Compound	Space group	Method	Result
Cs₂PaS₄Y	P2/m	r2SCAN+rVV10	S 3p orbital occupancy per atom 4.8; occupied S 3p band center relative to the Fermi level -4.13 eV
ordered Rb₁.₅Li₀.₅CeSe₃	C2/m	r2SCAN+rVV10	Rb 4p orbital occupancy per atom 6.0; occupied Rb 4p band center relative to the valence band maximum -10.12 eV; Ce 5d orbital occupancy per atom 2.1; Ce 4f orbital occupancy per atom 1.0; occupied Ce 4f band center relative to the valence band maximum -0.38 eV; Se 4p orbital occupancy per atom 4.8
Ag₅CuGa₄	C2/m	r²SCAN	Ga 4p orbital occupancy per atom 2.4; occupied Ga 4p band center relative to the Fermi level -4.06 eV
Au₂Ga₄Sr₃	C2/m	r²SCAN	Au 5d orbital occupancy per atom 9.7; occupied Au 5d band center relative to the Fermi level -4.80 eV; Ga 4s orbital occupancy per atom 1.4; occupied Ga 4s band center relative to the Fermi level -6.27 eV; Ga 4p orbital occupancy per atom 2.6; occupied Ga 4p band center relative to the Fermi level -2.16 eV